HSE06 on r2SCAN geometries gives an O atom (bonded to 2 Ga and 1 Zn at 1.80 to 2.03 Å) in low-density a-InGaZnO4 model with ρ = 5.53 g·cm⁻³ (defect-free, melt-quenched sample 1) (remark: such values missed their lab check; a learned potential made the glass) a quadrupole coupling C_Q of ¹⁷O of 4.81 MHz.
PBEsol gives the band of the O-H stretch of weakly hydrogen-bonded OH bonded to Si (the lower in wavenumber of 2 such; one mode per cell) at the reacting site before the step O-HfCl3* + NH3 → O-HfCl2(NH2)* + HCl (earlier: HfCl4 binds at O-H and loses Cl as HCl) on hydroxylated α-cristobalite SiO2(101) (single silanols, 4.9 OH/nm²) (cell area 1.6 nm²) (remark: such values missed their lab check in r2SCAN+rVV10) a harmonic wavenumber of 3441 cm-1.
PW6B95-D3(BJ)//ωB97X-D3(BJ) gives the reactant complex of the gas-phase reaction HfCl4 + cyclo[OSiH2OSiH2] → Hf(OSiH2OSiH2Cl)Cl3 (singlet; second reactant: a molecular model of a siloxane ring of two Si; surface modeled: silica) (remark: not checked against measurements) an enthalpy at 298 K relative to the separated reactants of -86.9 kJ/mol.
LAK + Landauer transport gives Si_Ni at the Σ7 (321)[-111] STGB in CsCl-type NiAl (1.09 solute atoms/nm²) (remark: the same calculation in r2SCAN missed its lab check on pure metals' clean boundaries; may not be converged) a specific resistance added to the clean boundary's of 0.14 fΩ m², a specific resistance of 0.931 fΩ m², a mean electron reflection probability of 49.3 % and a Landauer conductance per area of 0.5292 ×10¹⁵ S/m².
r²SCAN gives Gd-doped wurtzite GaN with Gd on 16.7% of cation sites ((0001) film, equibiaxial strain -3%, one SQS realization (Ga40Gd8N48), lowest unconstrained path found for polarization switching in 48 f.u.) (remark: not checked against measurements) a switching barrier of 93.2 meV per formula unit.
PBEsol ΔSCF on r2SCAN+rVV10 geometries predicts that a Cl atom (bonded to 3 Co of the surface) of reacted SiMe3Cl (split into C2H6Si (on Co), CH3 (on Co) and Cl (on Co)) on clean Co(0001) surface (surface coverage 1.19 nm⁻²) (remark: its lab check passed, but had no case like this; other products may be lower) has a core-level Cl 2p3/2 binding energy (from the Fermi level, calibrated to one measured line) of 198.79 eV.
r2SCAN+rVV10 predicts that rutile-structured TiO2 ((101) film strained 25% of the way to the lattice of SnO2, space group P1, the ideal rutile cell's axes) (remark: this method missed its lab check; its symmetry isn't settled; r2SCAN+rVV10 missed a lab check of how strain shifts anatase's soft mode; undoped rutile TiO2 comes out much too soft) has a soft-mode frequency along a of 86 cm-1, a soft-mode frequency along b of 78 cm-1, a soft-mode frequency along c of 86 cm-1, a soft-mode share of the ionic permittivity along a of 0.46, a soft-mode share of the ionic permittivity along b of 0.12 and a soft-mode share of the ionic permittivity along c of 0.61.
optB88-vdW//r2SCAN+rVV10 predicts that the reaction Hf(NEtMe)4 → C12H31HfN4* + H* (by C-H scission; Hf(NEtMe)4 = tetrakis(ethylmethylamido)hafnium) at a full inhibitor layer of aniline (bound by aniline → C6H6N* + ½ H2; 2.0 per nm²), less one molecule per cell, on clean W(110) surface (1.48 nm² supercell) (remark: not checked against measurements; an unconfirmed saddle) has a transition-state energy (relative to the separated reactants) of -1.26 eV, an activation barrier (from the adsorbed state) of 0.35 eV and a shift of the transition-state energy by the inhibitor (inhibited less uninhibited surface, each at its best site) of 1.46 eV.
transition-state theory with Eckart tunneling on ωB97M-V//ωB97X-D3(BJ) gives the gas-phase reaction Hf(CH3)2Cp2 + SiH(OSiH3)3 → HfH(CH3)Cp2 + Si(CH3)(OSiH3)3 (second reactant: a molecular model of a hydride; surface modeled: silica) (remark: not checked against measurements) a log10 of the rate constant in cm³ molecule⁻¹ s⁻¹ (100 °C, high-pressure limit) of -27.4, a log10 of the rate constant in cm³ molecule⁻¹ s⁻¹ (200 °C, high-pressure limit) of -25.3, a log10 of the rate constant in cm³ molecule⁻¹ s⁻¹ (300 °C, high-pressure limit) of -24.0 and a log10 of the rate constant in cm³ molecule⁻¹ s⁻¹ (400 °C, high-pressure limit) of -23.0.
r²SCAN gives wurtzite AlN doped with Zr (18.8% of cation sites), charge-compensated by cation vacancies (6.25% of cation sites) (fully relaxed Al36Zr9N48 supercell, one special quasi-random structure) (remark: the same calculation in r2SCAN+rVV10 missed its lab check) an optical permittivity perpendicular to c of 4.95 and an optical permittivity along c of 5.17.
r2SCAN + Landauer transport predicts that the interface joining the (111) face of fcc rhodium to the (110) face of CsCl-type NiAl (bottom → top, 13:7 surface cells, ε_max = 0.8%, close-packed rows ∥) (remark: this method missed its lab check on sharp joins of pure metals; an idealized interface; it has moments that may be an artifact) has a specific resistance of 0.643 fΩ m², a mean electron reflection probability (incident from the lower Rh) of 66.6 %, a mean electron reflection probability (incident from the upper NiAl) of 28.3 % and a Landauer conductance per area of 0.7383 ×10¹⁵ S/m².
scalar-relativistic ωB97M-V gives an isolated pair of neutral Ag atoms (lowest electronic state found, head-on collision, by centre-of-mass energy) (remark: not checked against measurements) a distance of closest approach (at 1000 eV) of 0.705 Å and a distance of closest approach (at 3000 eV) of 0.509 Å.
PBEsol gives O_i diffusion in Nb (path: the lowest for long-range travel) (remark: this method makes the host too soft in shear; an unconfirmed saddle; this method missed its lab check) a migration barrier at a hydrostatic volume change of -1.5% of 1.124 eV, a migration barrier at a hydrostatic volume change of +1.5% of 1.029 eV, a migration barrier at -2% biaxial strain in the (110) plane in the most favourable orientation of 1.118 eV, a migration barrier at +2% biaxial strain in the (110) plane in the most favourable orientation of 1.144 eV, a migration barrier at -1% strain under uniaxial stress along [100] in the most favourable orientation of 1.090 eV and a migration barrier at +1% strain under uniaxial stress along [100] in the most favourable orientation of 1.129 eV.
optB88-vdW//rev-vdW-DF2 predicts that the dissociation of adsorbed CH3OH into adsorbed CH2OH and H on F-precovered Mo(110) (7.1 F atoms per nm²) (surface cell area 1.12 nm²) (remark: the same calculation in rev-vdW-DF2 missed its lab check on clean surfaces' barriers; the barrier may be too high, as the path starts above the reactants' lowest state; the layer rearranges into a higher form than its reference, and a lower one may exist; any barrier to entering the layer is left out) has an energy of the transition state relative to the gas-phase reactant of 0.16 eV.
r2SCAN+rVV10 gives RuCp2 adsorbed on Ge(100)-(2×1), with one OH and one H on each dimer, and every OH on the same side of the row (0.78 intact molecules per nm²) a net Bader charge on the adsorbate of 0.05 e and a vacuum level shift on adsorption of -0.30 eV.
PBEsol predicts that tetragonal P42/nmc ZrO2 with Ce substituting 18.8% of the cations (fully relaxed Zr26Ce6O64 supercell, one special quasi-random structure) (remark: not checked against measurements) has a mean optical permittivity of 6.06.